Calculated properties

[r²SCAN] monoclinic Th2HfO6 in P2/c, monoclinic, (1 1 -1) slab: surface energy per unit area = 1.3 J m⁻²
[r²SCAN] monoclinic Nd2AlMoO6 in P21/c, monoclinic, (1 1 -3) slab: surface energy per unit area = 1.5 J m⁻²
[r2SCAN+U] rhombohedral CrWF6 in R32, rhombohedral, (11-26) slab (remark: may be polar): surface energy per unit area = 1.0 J m⁻²
[r²SCAN] AgCuAl2S4 in Pc, (010) surface: surface energy per unit area = 0.6 J m⁻²
[r²SCAN] cubic Hf3Ti4Fe16In in P-43m, cubic, (1 0 0) slab: surface energy per unit area = 2.5 J m⁻²
[r2SCAN+rVV10] C5H4 in P21/m, (001) surface: surface energy per unit area = 0.1 J m⁻²
[r²SCAN] LiAgSn2F10·2H2O in P1, (001) surface (remark: may be polar): surface energy per unit area = 0.2 J m⁻²
[r²SCAN] potassium electro-sodalite (K4Al3Si3O12), (1 1 0) slab: surface energy per unit area = 0.7 J m⁻²
[r²SCAN] rhombohedral ScTiO3 in R-3, rhombohedral, (01-12) slab: surface energy per unit area = 1.3 J m⁻²
[r²SCAN] cubic Sc4Pt4BiSb3 in P-43m, cubic, (1 1 1) slab (remark: may be polar): surface energy per unit area = 1.4 J m⁻²
[r2SCAN+rVV10] tetragonal Cs3(AsF6)F in P4/mbm, tetragonal, (3 0 1) slab (remark: perhaps lowered by a distortion): surface energy per unit area = 0.1 J m⁻²
[r²SCAN] cubic pyrochlore Bi2Ti2O7, (4 1 1) slab (remark: perhaps lowered by a distortion): surface energy per unit area = 1.0 J m⁻²
[r²SCAN] cubic perovskite KTaO3, (2 1 1) slab: surface energy per unit area = 1.1 J m⁻²
[r²SCAN] rhombohedral NaSmS2 in R-3m, rhombohedral, (0001) slab: surface energy per unit area = 0.5 J m⁻²
[r2SCAN+rVV10] chalcopyrite ZnGeSb2 in I-42d, tetragonal, (1 0 1) slab (remark: may be polar): surface energy per unit area = 0.8 J m⁻²
[r²SCAN] trigonal CaZnMnN2 in P3m1, trigonal, (01-12) slab (remark: may be polar): surface energy per unit area = 1.2 J m⁻²